DFT results

Compound; Symmetry; Case; Functional; Remark; Result
Co3Au; Pm-3m; neutral Au-on-Co antisite, 32-atom cell, Co-rich; PBEsol; -; formation enthalpy -0.21 eV
CGe₂Sn₃; P3m1; aluminum substituting for tin (next to 4 Ge), 1 in 12; PBE; doubtful; substitution energy E_sub -0.33 eV
BaNbO3; P63/mmc; -; LDA; -; ΔE_f -3.21 eV atom⁻¹
hexagonal Na3Bi; P63/mmc; (0001) surface, 14.4 Å film; r2SCAN; -; specific surface energy 0.28 J/m²